{"formula": "normal Si-Si linkage near the interface of Si-lattice-matched strained Si0.5Ge0.5(001) with SiO2", "case": "1.6 Å into the Si0.5Ge0.5 from interface 1, total charge 0, reaction: among the atoms of Si-Si + H2O, a step that breaks Si-Si and O-H and forms Si-O, Si-H and Si-O", "xc": "r2SCAN", "remark": "one path at one site in one model; a more direct path may be much lower; not checked against measurements", "E_TS relative to neutral site + H2O(g) [eV]": 2.15}
{"formula": "regular Si-O bond near the interface of SiO2 on the polar faces of GaN", "case": "1.3 Å into the amorphous SiO2 from interface 1, the Ga face, (0001), of GaN against SiO2, total charge 0, reaction: Si-O + H2O → Si-OH + H-O", "xc": "r2SCAN", "remark": "one path at one site in one model; an end point may not be fully relaxed; more than one step, with one saddle converged; not checked against measurements", "E_TS relative to neutral site + H2O(g) [eV]": 0.77}
{"formula": "regular Al-Sn bond near the interface of amorphous Al2O3 on SnO(001)", "case": "0.7 Å into the SnO from interface 1, total charge 0, reaction: Al-Sn + H2O → Al-OH + H-Sn", "xc": "HSE06+D3(BJ)", "remark": "one path at one site in one model; an end point may not be fully relaxed; not checked against measurements", "E_TS relative to neutral site + H2O(g) [eV]": 1.44, "E_FS relative to neutral site + H2O(g) [eV]": 0.02}
{"formula": "a regular Si-N bond near the interface of nitrided SiO2 on 4H-SiC(11-20)", "case": "0.8 Å into the 4H-SiC from interface 1, total charge 0, reaction: among the atoms of Si-N + H2O, a step that breaks Si-O and O-H and forms Si-O, Si-O and N-H", "xc": "RPBE", "remark": "one path at one site in one model; a more direct path may be much lower; not checked against measurements", "E_TS relative to neutral site + H2O(g) [eV]": 2.82}
{"formula": "regular Si–Si bond near the Si(001)/Si4O5N2 interface", "case": "0.1 Å into the amorphous Si4O5N2 from interface 2, total charge 0, reaction: among the atoms of Si-Si + H2O, a step that breaks Si-Si and O-H and forms Si-H, Si-O and Si-H", "xc": "r2SCAN+rVV10", "remark": "one path at one site in one model; a more direct path may be much lower; not checked against measurements", "E_TS relative to neutral site + H2O(g) [eV]": 1.92}
{"formula": "regular Si-N bond near the interface of Si3N4 on the polar faces of GaN", "case": "1.1 Å into the amorphous Si3N4 from interface 2, the N face, (000-1), of GaN against Si3N4, total charge 0, reaction: Si-N + H2O → Si-OH + H-N", "xc": "HSE06", "remark": "one path at one site in one model; the bonds that change differ from those named; an end point may not be fully relaxed; may include a change elsewhere in the stack; a higher saddle may be missing; more than one step, with one saddle converged; not checked against measurements", "E_TS relative to neutral site + H2O(g) [eV]": 1.64}
{"formula": "a regular In-O bond near the interface of amorphous Al2O3 on amorphous InGaZn4O7", "case": "2.0 Å into the amorphous InGaZn4O7 from interface 2, total charge 0, reaction: In-O + H2O → In-OH + H-O", "xc": "RPBE", "remark": "one path at one site in one model; more than one step, with one saddle converged; not checked against measurements", "E_TS relative to neutral site + H2O(g) [eV]": 2.15}
{"formula": "a regular Si-O bond near the interface of amorphous La2O3 on amorphous SiO2", "case": "2.7 Å into the amorphous SiO2 from interface 1, total charge 0, reaction: Si-O + H2O → Si-OH + H-O", "xc": "r2SCAN", "remark": "one path at one site in one model; more than one step, with one saddle converged; not checked against measurements", "E_TS relative to neutral site + H2O(g) [eV]": 0.74}
{"formula": "regular Al-O bond near the interface of Al2O3 on As-terminated In0.5Ga0.5As(001)", "case": "1.0 Å into the amorphous Al2O3 from interface 1, the upper As-terminated (001) face of In0.5Ga0.5As against Al2O3, total charge 0, reaction: Al-O + H2O → Al-OH + H-O", "xc": "r2SCAN", "remark": "one path at one site in one model; the bonds that change differ from those named; not checked against measurements", "E_TS relative to neutral site + H2O(g) [eV]": 1.32, "E_FS relative to neutral site + H2O(g) [eV]": -1.39}
{"formula": "regular Hf-O bond near the interface of orthorhombic Hf0.5Zr0.5O2(100) on amorphous SiO2", "case": "0.2 Å into the orthorhombic Hf0.5Zr0.5O2 from interface 1, total charge 0, reaction: among the atoms of Hf-O + H2O, a step that breaks Hf-O, O-Si and O-H and forms O-H", "xc": "HSE06", "remark": "one path at one site in one model; a more direct path may be much lower; not checked against measurements", "E_TS relative to neutral site + H2O(g) [eV]": 0.13}
{"formula": "regular In–O bond near the a-SiO2/a-InGaZnO4 interface (model 2)", "case": "0.2 Å into the amorphous SiO2 from interface 2, total charge 0, reaction: In-O + H2O → In-OH + H-O", "xc": "RPBE", "remark": "one path at one site in one model; the bonds that change differ from those named; not checked against measurements", "E_TS relative to neutral site + H2O(g) [eV]": 1.44, "E_FS relative to neutral site + H2O(g) [eV]": 1.07}
{"formula": "a regular As-As bond near the interface of Al2O3 on As-terminated GaAs(001)", "case": "1.0 Å into the GaAs from interface 1, the upper As-terminated (001) face of GaAs against Al2O3, total charge 0, reaction: As-As + H2O → As-OH + H-As", "xc": "r2SCAN", "remark": "one path at one site in one model; an end point may not be fully relaxed; more than one step, with one saddle converged; not checked against measurements", "E_TS relative to neutral site + H2O(g) [eV]": 1.19}
{"formula": "an O vacancy near the interface of monoclinic HfO2(001) on amorphous SiO2", "case": "2.2 Å into the amorphous SiO2 from interface 1, total charge 0, reaction: Si-Si + H2O → Si-OH + H-Si", "xc": "HISS", "remark": "one path at one site in one model; a route with other bond changes is lower; an end point may not be fully relaxed; not checked against measurements", "E_TS relative to neutral site + H2O(g) [eV]": 1.62}